1. gaseous AlClI⁺, singlet, cation of: chloroiodoaluminium: ωB97X-D3(BJ) net atomic charge of aluminum in the Hirshfeld scheme 0.81 e, net atomic charge of chlorine in the Hirshfeld scheme -0.01 e, net atomic charge of iodine in the Hirshfeld scheme 0.20 e
2. gaseous AlCl2(NHtBu)⁻, doublet, anion of: (tert-butylamido)dichloroaluminium: ωB97X-D3(BJ) net atomic charge of aluminum in the Hirshfeld scheme 0.13 e, min. signed Hirshfeld charge on one Cl atom -0.38 e, Hirshfeld charge of the most positive chlorine atom -0.37 e, Hirshfeld charge on the tert-butylamido ligand -0.39 e, Hirshfeld spin population on the Al atom 0.74, lowest Hirshfeld spin population on a single Cl atom 0.07
3. gaseous AlMe2(OAc)⁻, doublet, anion of: (acetato)dimethylaluminium: ωB97X-D3(BJ) (remark: the ion is at best metastable) net atomic charge of aluminum in the Hirshfeld scheme 0.50 e, charge per CH3 ligand (Hirshfeld) -0.31 e, Hirshfeld charge on the acetato ligand -0.88 e, Hirshfeld spin population on the Al atom 0.04, Hirshfeld spin on each CH₃ ligand 0, Hirshfeld spin population on the acetato ligand 0.95
4. gaseous AlMe3(NCMe), name: (acetonitrile)trimethylaluminium: ωB97X-D3(BJ) net atomic charge of aluminum in the Hirshfeld scheme 0.45 e, charge per CH3 ligand (Hirshfeld) -0.25 e, Hirshfeld charge on the acetonitrile ligand 0.29 e
5. gaseous AlF3(py), name: trifluoro(pyridine)aluminium: ωB97X-D3(BJ) net atomic charge of aluminum in the Hirshfeld scheme 0.57 e, Hirshfeld charge on each F atom -0.33 e, Hirshfeld charge on the pyridine ligand 0.40 e
6. gaseous Al(MeCp)Me⁺, singlet, cation of: methyl(methylcyclopentadienyl)aluminium: ωB97X-D3(BJ) net atomic charge of aluminum in the Hirshfeld scheme 0.65 e, MeCp Hirshfeld charge 0.37 e, Hirshfeld charge of the methyl ligand -0.02 e
7. gaseous AlBr3(py)⁻, doublet, anion of: tribromo(pyridine)aluminium: ωB97X-D3(BJ) net atomic charge of aluminum in the Hirshfeld scheme 0.36 e, Hirshfeld charge on each Br atom -0.29 e, Hirshfeld charge on the pyridine ligand -0.47 e, Hirshfeld spin population on the Al atom 0.03, per-atom Br Hirshfeld spin population 0.00, Hirshfeld spin population on the pyridine ligand 0.96
8. gaseous AlH3(CO)⁺, doublet, in loosely held pieces, cation of: carbonyltrihydridoaluminium: ωB97X-D3(BJ) net atomic charge of aluminum in the Hirshfeld scheme 0.62 e, min. signed Hirshfeld charge on one H atom -0.08 e, Hirshfeld charge of the most positive hydrogen atom 0.09 e, Hirshfeld spin population on the Al atom 0.77, lowest Hirshfeld spin population on a single H atom 0.02, highest Hirshfeld spin population among the hydrogen atoms 0.09
9. gaseous AlH2(OSiMe3), name: dihydrido(trimethylsiloxo)aluminium: ωB97X-D3(BJ) net atomic charge of aluminum in the Hirshfeld scheme 0.58 e, Hirshfeld charge on each terminal H atom bonded to the central Al -0.16 e, Hirshfeld charge on the trimethylsiloxo ligand -0.25 e
10. gaseous Al(MeCp)⁺, doublet, cation of: (methylcyclopentadienyl)aluminium: ωB97X-D3(BJ) net atomic charge of aluminum in the Hirshfeld scheme 0.61 e, MeCp Hirshfeld charge 0.39 e, Hirshfeld spin population on the Al atom 0.86, integrated Hirshfeld spin density on the methylcyclopentadienyl ligand 0.14
11. gaseous AlH(NHtBu)⁻, singlet, anion of: (tert-butylamido)hydridoaluminium: ωB97X-D3(BJ) net atomic charge of aluminum in the Hirshfeld scheme -0.30 e, Hirshfeld net atomic charge of the lone H substituent at the central Al -0.25 e, Hirshfeld charge on the tert-butylamido ligand -0.44 e
12. gaseous Al(SH)3⁺, doublet, cation of: tris(sulfanyl)aluminium: ωB97X-D3(BJ) net atomic charge of aluminum in the Hirshfeld scheme 0.58 e, least positive Hirshfeld charge on one sulfanyl ligand 0.04 e, most positive Hirshfeld charge on one sulfanyl ligand 0.20 e, Hirshfeld spin population on the Al atom 0.02, lowest Hirshfeld spin population on one sulfanyl ligand 0.00, highest Hirshfeld spin population on one sulfanyl ligand 0.50
13. gaseous AlCpCl⁻, singlet, rearranged, anion of: chloro(cyclopentadienyl)aluminium: ωB97X-D3(BJ) net atomic charge of aluminum in the Hirshfeld scheme 0.03 e, net atomic charge of chlorine in the Hirshfeld scheme -0.43 e
14. gaseous Al(allyl), name: (allyl)aluminium: ωB97X-D3(BJ) net atomic charge of aluminum in the Hirshfeld scheme 0.18 e, Hirshfeld fragment charge q(allyl) -0.18 e
15. gaseous AlH3(NMe3), name: trihydrido(trimethylamine)aluminium: ωB97X-D3(BJ) net atomic charge of aluminum in the Hirshfeld scheme 0.25 e, Hirshfeld charge on each terminal H atom bonded to the central Al -0.20 e, Hirshfeld charge on the trimethylamine ligand 0.34 e
16. gaseous AlF3(CO)⁺, doublet, in loosely held pieces, cation of: carbonyltrifluoroaluminium: ωB97X-D3(BJ) (remark: DFT may falsely share the charge between the ion's pieces) net atomic charge of aluminum in the Hirshfeld scheme 1.02 e, min. signed Hirshfeld charge on one F atom -0.24 e, Hirshfeld charge of the most positive fluorine atom -0.02 e, Hirshfeld spin population on the Al atom 0.02, lowest Hirshfeld spin population on a single F atom 0.00, highest Hirshfeld spin population among the fluorine atoms 0.27